Within r2SCAN meta-GGA, beta-OsP<sub>4</sub> (space group P-1, triclinic) is found to have a ΔH<sub>f</sub> of -0.47 eV/atom.
The (110) surface of AuY<sub>2</sub>Mg (space group P4/mmm, tetragonal) (5.2 Å film) was studied in HISS+SOC, where its workfunction equals 3.45 eV.
The (100) surface of Hg<sub>2</sub>CdS<sub>3</sub> (space group Imm2, orthorhombic) (6.2 Å film) was studied in HSE06 hybrid DFT, where its ⟨d<sub>NN</sub>⟩ equals 2.490 Å, its separation of the film's two opposite outermost atomic planes equals 4.455 Å and its minimum atomic pair distance r<sub>min</sub> equals 2.454 Å.
Within HSE06 hybrid DFT, a substitutional Sn impurity at the Pb site (6-fold site) in shandite-type Pb<sub>2</sub>Pd<sub>3</sub>Se<sub>2</sub> (1 in 8) (remark: doubtful: it includes the strain energy of another functional's geometry) is found to have a substitution energy E<sub>sub</sub> of 0.10 eV.
Within DFT (PBEsol), the (010) surface of ScY<sub>2</sub>LaO<sub>6</sub> (space group Cm, monoclinic) (5.6 Å film) is found to have a surface energy γ of 1.25 J/m².
Within r2SCAN meta-GGA, AlIn<sub>2</sub>MgSr (space group I-4m2, tetragonal) is found to have a unit-cell parameter a of 4.599 Å and a cell length c of 12.43 Å.
Within r2SCAN+rVV10, Ni<sub>2</sub>NbTe<sub>2</sub>Se (space group P-1, triclinic) is found to have a unit-cell parameter a of 3.566 Å, a lattice parameter b of 7.489 Å and a cell length c of 10.04 Å.
Within SevenNet-0 (machine-learned potential), MgYLuNi9 (space group R3m) is found to have an elastic stiffness constant C<sub>44</sub> of 47.82 GPa, a Γ-point frequency of the computational cell's topmost phonon branch of 313.3 1/cm, a mixing energy relative to MgY<sub>2</sub>Ni<sub>9</sub> and MgLu<sub>2</sub>Ni<sub>9</sub> in the R3m structure of -5.512 meV/atom, a Hill-averaged Poisson ratio of 0.336, a longitudinal sound velocity v<sub>l</sub> (polycrystalline) of 5.032 km/s and a polycrystalline transverse sound velocity of 2.503 km/s.
A neutral Si-on-Sn antisite (site 4 of 5) in Si6GeSn5 (space group Cm) (36-atom cell) was studied in DFT (PBEsol), where its density of states within about 0.4 eV of the Fermi energy equals 0.120 states/eV per atom.
A neutral Nb vacancy (site 4 of 5) in Nb<sub>7</sub>TaP<sub>8</sub> (space group Amm2, orthorhombic) (32-atom cell, from the pure elements) was studied in DFT (PBEsol), where its E<sub>f</sub> equals 4.75 eV.
Within HSE06+D3, a sheet of SiP (space group R-3m) (3 layers) is found to have a CBM depth below vacuum of 4.02 eV.
Si substituting for Al in Ga2AlPAs2 (space group C2) (1 in 6) was studied in HSE06 hybrid DFT (remark: doubtful: it includes the strain energy of another functional's geometry), where its substitution energy E<sub>sub</sub> equals 2.29 eV.
Within HSE06 hybrid DFT, the (100) surface of GaPdRuHf (space group I-4m2, tetragonal) (8.4 Å film) is found to have a calculated band gap of 0.00 eV.
The (11-20) surface of VGe<sub>2</sub> (space group P6<sub>2</sub>22, hexagonal) (6.3 Å film) was studied in HSE06 hybrid DFT, where its density of states within about 0.2 eV of the Fermi energy equals 0.321 states/eV per atom.
Within optB88-vdW, a (001) thin film of Al<sub>4</sub>NiSc<sub>2</sub>Si<sub>2</sub> (about 9 Å thick (on the ordered crystal's own axes)) is found to have a density of states within about 0.2 eV of the Fermi energy of 0.632 states/eV per atom.
The (001) surface of Hf4NbN5 (space group I4/m) (4.5 Å film) was studied in HSE06 hybrid DFT (remark: doubtful), where its density of states within about 0.2 eV of the Fermi energy equals 0.244 states/eV per atom.
H substituting for O (site 1 of 2) in SiO2 (space group P6322) (1 in 24) was studied in r2SCAN+rVV10, where its calculated largest gap near E<sub>F</sub> equals 3.574 eV and its calculated E<sub>LUMO</sub> − E<sub>HOMO</sub> equals 1.714 eV. Measurements on undoped SiO2 (amorphous, fused silica) find a band gap of 9.0 eV (298 K).
Within WC, Al<sub>2</sub>GaInB<sub>2</sub>Sb<sub>6</sub> (space group P1, triclinic) (remark: doubtful: it includes the strain energy of another functional's geometry) is found to have a mixing energy relative to GaAlBSb<sub>3</sub> and InAlBSb<sub>3</sub> in the Cm structure of 1.597 meV/atom.
Fe3RhCo2 (space group P4/mmm) was studied in DFT (PBEsol), where its unit-cell parameter a equals 2.846 Å, its cell length c equals 8.634 Å, its density ρ equals 9.217 g/cm³, its ⟨d<sub>NN</sub>⟩ equals 2.450 Å and its minimum atomic pair distance r<sub>min</sub> equals 2.425 Å.
The (10-11) surface of MoTa<sub>2</sub>N<sub>3</sub> (space group P-62m, hexagonal) (9.7 Å film) was studied in DFT (PBEsol), where its surface energy γ equals 2.19 J/m².
Within DFT (PBEsol), a substitutional Al impurity at the Ga site (site 2 of 3) in Ga<sub>8</sub>NiLa<sub>2</sub> (space group Cmmm, orthorhombic) (1 in 24) is found to have a substitution energy E<sub>sub</sub> of 0.25 eV.
A neutral O vacancy (next to 2 Al and 1 Te) in Al<sub>2</sub>CoTeO<sub>8</sub> (space group Cmmm, orthorhombic) (24-atom cell, from the pure elements) was studied in r2SCAN meta-GGA, where its E<sub>f</sub> equals 4.01 eV.
Within HSE06 hybrid DFT, a free-standing 2D crystal of CdI<sub>2</sub> is found to have a calculated largest gap near E<sub>F</sub> of 3.480 eV and a calculated E<sub>LUMO</sub> − E<sub>HOMO</sub> of 3.480 eV.
Rh<sub>3</sub>Cr (space group P-6m2, hexagonal) was studied in r2SCAN meta-GGA, where its density of states within about 0.4 eV of the Fermi energy equals 1.066 states/eV per atom.